Calculated properties

DFT (r2SCAN) run on cubic NbRhSb (space group F-43m, No. 216) finished: elastic constant C11 = 224 GPa, elastic constant C12 = 134 GPa, elastic constant C44 = 46.8 GPa
r²SCAN+rVV10 run on cubic KNpS3 (space group Pm-3m, No. 221) finished: free-carrier plasma frequency = 2.00 eV, r.m.s. Fermi speed = 3.27 ×10⁵ m/s, product of electrical resistivity ρ and carrier mean free path λ = 45.9 ×10⁻¹⁶ Ω m², transport spin polarization = 100 %
hybrid DFT (HSE06) run on CsAlTe2 (space group C2/c) finished: calculated lowest direct bandgap = 3.08 eV, calculated band gap with SOC = 2.76 eV, calculated spin-orbit-corrected direct band-gap energy = 3.01 eV
DFT (r2SCAN) run on Zr2Ti2In (space group I4/mmm) finished: Zr 4d PDOS per atom integrated over occupied states = 3.2, centre of gravity of the occupied Zr 4d states with respect to the Fermi energy = -1.42 eV, Ti 3d PDOS per atom integrated over occupied states = 2.8, centre of gravity of the occupied Ti 3d states with respect to the Fermi energy = -1.14 eV, In 5s PDOS per atom integrated over occupied states = 1.1, centre of gravity of the occupied In 5s states with respect to the Fermi energy = -6.08 eV
DFT (r2SCAN) run on orthorhombic Li3Cu2F7 (space group Cmc21, No. 36) finished: energy above the convex hull = 32 meV atom⁻¹, atomisation energy per atom = 4.03 eV per atom, density = 3.83 g cm⁻³
DFT (r2SCAN) run on orthorhombic CaPdPtIn5 (space group Imm2, No. 44) finished: mean Bader atomic volume of calcium = 16.4 Å^3, mean Bader atomic volume of palladium = 24.8 Å^3, mean Bader atomic volume of platinum = 27.6 Å^3, mean Bader atomic volume of indium = 23.0 Å^3
DFT (r2SCAN) run on trigonal PtAu2 (space group P-3m1, No. 164) finished: Pt 5d PDOS per atom integrated over occupied states = 9.1, centre of gravity of the occupied Pt 5d states with respect to the Fermi energy = -2.75 eV, Au 5d PDOS per atom integrated over occupied states = 9.7, centre of gravity of the occupied Au 5d states with respect to the Fermi energy = -4.29 eV
DFT (r2SCAN) run on monoclinic NbPd2Pt4 (space group C2/m, No. 12) finished: ε_1 at 633 nm = -2.3, Im(ε) at 633 nm = 34
DFT (r2SCAN) run on monoclinic K2Li2HfSe4 (space group C2/m, No. 12) finished: VB1–VB2 splitting = 0.09 eV
r²SCAN+rVV10 shifted to the HSE06 gap run on trigonal Ca2Ga2O2Se3 (space group P-3m1, No. 164) finished: calculated absorption onset relative to the band gap = 2.31 eV, E_onset (direct absorption, α = 10/μm) = 3.87 eV, direct-transition absorption coefficient α(589 nm) = 0.32 per μm, maximum theoretical PV efficiency for a 0.5-micrometer-thick absorber (direct absorption only) = 4.4 %
DFT (r2SCAN) run on rhombohedral Na4Rh3IrS8 (space group R-3m, No. 166) finished: Rh 4d PDOS per atom integrated over occupied states = 7.8, occupied Rh 4d band center relative to the valence band maximum = -2.52 eV, Ir 5d PDOS per atom integrated over occupied states = 7.6, occupied Ir 5d band center relative to the valence band maximum = -2.56 eV, S 3p PDOS per atom integrated over occupied states = 4.7, occupied S 3p band center relative to the valence band maximum = -3.54 eV
DFT (r2SCAN) run on rhombohedral ordered Sr2Ge0.5Si0.5 (space group R-3m, No. 166) finished: bulk modulus = 30 GPa